PBEsol run on MoPt2Cu in P4/mmm, (110) surface, 3.9 Å film (remark: doubtful) finished: electronic density of states near the Fermi level (within about 0.2 eV) = 1.046 states/eV per atom
r2SCAN run on Ti4Nb3 in I4/mmm finished: electronic density of states near the Fermi level (within about 0.2 eV) = 1.730 states/eV per atom
HSE06 run on CrAl4, (101) film, about 12 Å thick ({215} on the underlying tetragonal axes), with Ga for the outermost Al finished: electronic density of states near the Fermi level (within about 0.2 eV) = 0.361 states/eV per atom, spin polarisation near the Fermi level = -22.26 %, highest spin moment of any atom = 3.533 Bohr magnetons
optB88-vdW run on Sr2Au2Bi in Cmmm, (110) surface, 4.5 Å thin film finished: electronic density of states near the Fermi level (within about 0.2 eV) = 0.393 states/eV per atom
PBEsol run on Pt2Ni3 in I4/mmm finished: electronic density of states near the Fermi level (within about 0.2 eV) = 1.683 states/eV per atom, spin polarisation near the Fermi level = -53.09 %, highest spin moment of any atom = 0.711 Bohr magnetons
HSE06 run on HfZrSn in P-62m, (10-10) surface, 20.0 Å thin film finished: electronic density of states near the Fermi level (within about 0.2 eV) = 0.477 states/eV per atom
r2SCAN run on V5Ir in Cmmm, (100) surface, 4.3 Å thin film finished: electronic density of states near the Fermi level (within about 0.2 eV) = 1.301 states/eV per atom
PBEsol run on YPd2ZnGa2 in P-3m1 finished: electronic density of states near the Fermi level (within about 0.2 eV) = 0.429 states/eV per atom
r2SCAN run on V8Cr in I4/mmm, (101) surface, 5.6 Å film finished: electronic density of states near the Fermi level (within about 0.2 eV) = 1.306 states/eV per atom
r2SCAN+SOC run on MnP-type iridium monosilicide in Pnma finished: electronic density of states near the Fermi level (within about 0.2 eV) = 0.404 states/eV per atom
HSE06 run on NbIr2Cu in I4/mmm, (100) surface, 7.9 Å thin film finished: electronic density of states near the Fermi level (within about 0.2 eV) = 0.558 states/eV per atom
r2SCAN+SOC run on Sc5PdGa4 in P4/mmm finished: electronic density of states near the Fermi level (within about 0.2 eV) = 0.389 states/eV per atom
PBEsol run on Ba2Y2Bi2S in I4/mmm, (100) surface, 12.9 Å thin film finished: electronic density of states near the Fermi level (within about 0.2 eV) = 0.989 states/eV per atom
PBEsol run on PdAu2 in R-3m, (11-20) surface, 5.7 Å thin film finished: electronic density of states near the Fermi level (within about 0.2 eV) = 0.583 states/eV per atom
HISS run on Cu3Al in P3m1, (11-20) surface, 6.6 Å thin film finished: electronic density of states near the Fermi level (within about 0.2 eV) = 0.166 states/eV per atom
r2SCAN+rVV10 run on Ti4IrCo in P4/mmm, (101) surface, 11.5 Å thin film finished: electronic density of states near the Fermi level (within about 0.2 eV) = 0.708 states/eV per atom, spin polarisation near the Fermi level = 1.05 %, highest spin moment of any atom = 1.283 Bohr magnetons
HSE06 run on BaFeSi3 in I4mm, (100) surface, 10.6 Å thin film finished: electronic density of states near the Fermi level (within about 0.2 eV) = 0.230 states/eV per atom, spin polarisation near the Fermi level = 11.21 %, highest spin moment of any atom = 2.793 Bohr magnetons
HISS run on Ba6Mg5Ag in Cmmm, (100) surface, 9.0 Å thin film finished: electronic density of states near the Fermi level (within about 0.2 eV) = 0.967 states/eV per atom
PBEsol+SOC run on Np2Pd2In in P4/mbm, (100) surface, 7.5 Å thin film (remark: not the ground state; doubtful) finished: electronic density of states near the Fermi level (within about 0.2 eV) = 2.599 states/eV per atom
LDA run on La3Au2Si4 in C2/m, (001) surface, 8.3 Å thin film finished: electronic density of states near the Fermi level (within about 0.2 eV) = 0.677 states/eV per atom
r2SCAN run on In3AsS2 in Immm finished: electronic density of states near the Fermi level (within about 0.2 eV) = 0.251 states/eV per atom
SCAN+rVV10 run on CaLaS2 in P4/mmm, (110) surface, 17.2 Å thin film finished: electronic density of states near the Fermi level (within about 0.2 eV) = 0.300 states/eV per atom
PBEsol run on Au4Ag4Sn in I4/mmm (remark: doubtful) finished: electronic density of states near the Fermi level (within about 0.2 eV) = 0.247 states/eV per atom
LDA (VWN) run on lithium metal, (0001) slab, approximately 15 Å thick, with Mn on the outermost Li sites finished: electronic density of states near the Fermi level (within about 0.2 eV) = 0.778 states/eV per atom, spin polarisation near the Fermi level = -40.49 %, highest spin moment of any atom = 4.005 Bohr magnetons